First-principles data

When Sc3InGaN5 in Cm is calculated with DFT-PBE (remark: doubtful), the mean electron mass is 0.71 electron masses.
We ran rev-vdW-DF2 on a 2D sheet of Ge<sub>4</sub>S<sub>2</sub>SeTe in Pm (2 layers) and found that its cleavage energy is 0.5 J/m².
We ran DFT (LDA) on V<sub>S</sub><sup>0</sup> (site 3 of 4) in a sheet of Mo<sub>3</sub>S<sub>4</sub>Te<sub>2</sub> (27-atom cell, from the pure elements) (remark: doubtful: it includes the strain energy of another functional's geometry) and found that its defect formation energy is 3.6 eV.
We ran DFT-r2SCAN on a thin (001)-oriented layer of Al<sub>2</sub>Ni (about 12 Å thick ({001} on the underlying tetragonal axes)) and found that its work function is 4.1 eV.
We ran PBE+D3(BJ) on a 2D sheet of BiSbS<sub>3</sub> in C2/m (1 layer) and found that its ionization potential is 5.9 eV.
We ran DFT-PBEsol on PdNiSi2 in P21/m and found that its density of states within about 0.4 eV of the Fermi level is 0.322 states/eV per atom.
We ran DFT-HSE06 on Sc2YInAl2N6 in P1 (remark: doubtful: it includes the strain energy of another functional's geometry) and found that its energy of mixing from ScInAlN3 and ScYAlN3 in the Cc structure is 5.365 meV/atom.
We ran DFT-PBE on the (100) facet of MnP-type PdSi (11.1 Å film) and found that its work function is 4.8 eV.
When Sn<sub>2</sub>Ge<sub>2</sub>S<sub>7</sub>Se in P3m1 is calculated with DFT-HSE06 (remark: doubtful: the step to a band edge, which was taken from another method's bands, may not hold here), the calculated band gap is 0.4 eV.
We ran SCAN on P<sub>C</sub> in TaTiC<sub>2</sub> in R-3m (1 in 14) (remark: doubtful: it includes the strain energy of another functional's geometry) and found that its substitution energy is 1.6 eV.
When a 2D sheet of Mo<sub>2</sub>W<sub>2</sub>S<sub>5</sub>Se<sub>3</sub> in Cm (2 layers) is calculated with r2SCAN+D3(BJ) (remark: doubtful), the ionization potential is 4.8 eV.
When Re<sub>Os</sub> in OsCaSrH<sub>6</sub> in F-43m (1 in 4) is calculated with DFT-PBEsol, the substitution energy is 2.1 eV.